Task: estimate the r2SCAN+rVV10//rev-vdW-DF2 result for the reaction Ru(Me-amd)2(CO)2(g) + 3 HCHO(g) → Ru(s) + 2 C2H4(g) + 4 HCN(g) + 5 CO(g) + 6 H2(g) (Me-amd: N,N'-dimethylacetamidinate) (remark: this method missed its lab check, putting depositions too far uphill).
Answer: reaction energy without zero-point or thermal corrections 12.17 eV, Gibbs free energy change at 200 °C for gaseous reactants and products each at 1 bar 1.78 eV, Gibbs free energy change at 300 °C for gaseous reactants and products each at 1 bar -0.02 eV and Gibbs free energy change at 400 °C for gaseous reactants and products each at 1 bar -1.82 eV

Task: estimate the optB88-vdW//rev-vdW-DF2 result for the reaction Rh(hfac)(CO)2(g) + 7 H2O(g) → Rh(s) + CF3CHO(g) + 5 CO2(g) + 11/2 H2(g) + 3 HF(g) (hfac: hexafluoroacetylacetonate) (remark: this method missed its lab check, putting depositions too far uphill).
Answer: reaction energy without zero-point or thermal corrections 0.46 eV, Gibbs free energy change at 200 °C for gaseous reactants and products each at 1 bar -4.53 eV, Gibbs free energy change at 300 °C for gaseous reactants and products each at 1 bar -5.33 eV and Gibbs free energy change at 400 °C for gaseous reactants and products each at 1 bar -6.14 eV

Q: What does optB88-vdW//rev-vdW-DF2 give for the reaction 6 Al(CH3CH(CH2)CH3)3(g) + 1/2 [ScBr3]2(g) → Al3Sc(s) + 3 Al(CH3CH(CH2)CH3)2Br(g) + 12 CH3C(CH2)CH3(g) + 6 H2(g) (remark: this method missed its lab check, putting depositions too far uphill)?
A: The reaction energy without zero-point or thermal corrections is 8.71 eV, the Gibbs free energy change at 200 °C for gaseous reactants and products each at 1 bar is -3.23 eV, the Gibbs free energy change at 300 °C for gaseous reactants and products each at 1 bar is -5.36 eV and the Gibbs free energy change at 400 °C for gaseous reactants and products each at 1 bar is -7.49 eV.

Task: estimate the optB88-vdW//rev-vdW-DF2 result for the reaction 1.321 NbSi2(s) + NbI5(g) → 0.4643 Nb5Si3(s) + 5/4 SiI4(g) (remark: this method missed its lab check, putting depositions too far uphill).
Answer: reaction energy without zero-point or thermal corrections -0.13 eV, Gibbs free energy change at 200 °C for gaseous reactants and products each at 1 bar -0.30 eV, Gibbs free energy change at 300 °C for gaseous reactants and products each at 1 bar -0.33 eV and Gibbs free energy change at 400 °C for gaseous reactants and products each at 1 bar -0.36 eV